Crystal & Space group & System & Theory & Remark & Average volume per atom [Å^3/atom] \\
\hline
Ru3Cu2Si5 & R-3m & - & DFT (PBEsol) & - & 12.4 \\
rhombohedral Na₅LiSbAs & R3m, #160 & - & DFT (r2SCAN) & - & 25.8 \\
rhombohedral CaS₂C₂O₆F₆ & R-3, #148 & +1.2% (0001) biaxial strain & r²SCAN+D3(BJ) & doubtful: the pseudopotential, basis or grid may have caused an error & 14.8 \\
tetragonal Co₄Si & I4/m, #87 & magnetic moments reversed on every other (001) plane & DFT (r2SCAN) & - & 10.1 \\